Computed values

[WC] AuAgPt₂ (P2/m), +1% isotropic strain within the (001) plane: density of electronic states g(E) within roughly 0.2 eV on either side of the Fermi level = 0.540 states/eV per atom, mean Fermi speed = 5.738 10⁵ m/s
[PBEsol] Ga₂ZnAgSr (I4̄m2): density of electronic states g(E) within roughly 0.2 eV on either side of the Fermi level = 0.447 states/eV per atom, arithmetic mean of the Voigt and Reuss shear moduli = 26.70 GPa, isotropic Young's modulus in the Voigt–Reuss–Hill (VRH) scheme = 70.07 GPa, second-order elastic constant C11 = 103.3 GPa, second-order elastic constant C12 = 26.38 GPa, second-order elastic constant C13 = 52.75 GPa
[PBEsol] Ca2AgZn3 (R-3m): density of electronic states g(E) within roughly 0.2 eV on either side of the Fermi level = 0.515 states/eV per atom, directionally averaged bare plasma frequency = 5.675 eV, free-carrier plasma energy in the ab plane = 5.922 eV, c-axis unscreened plasma energy = 5.147 eV, orientation-averaged ρλ product = 11.89 10⁻¹⁶ Ω m², basal-plane ρλ = 10.74 10⁻¹⁶ Ω m²
[MVS] Ga2Sb (P63/mmc), -1.2% uniaxial strain along [0001] (remark: doubtful): density of electronic states g(E) within roughly 0.2 eV on either side of the Fermi level = 0.329 states/eV per atom